First-principles data

Compound & Symmetry & Functional & Mean bond length between the Ge site and its 5 nearest neighbours [Å] \\
\hline
monoclinic GeSbAs$_2$ & Cm, No. 8 & PBEsol & 2.693 \\